First-principles data

rev-vdW-DF2 run on SiH₂Br* on Mo(110) (remark: some starts fell apart, so it may be short-lived) finished: smallest bond length between Si of the adsorbate and Mo of the surface = 2.50 Å, smallest bond length between H of the adsorbate and Mo of the surface = 1.84 Å, longest Si–H bond in the adsorbed species = 1.74 Å, intra-adsorbate Si–Br bond length = 2.24 Å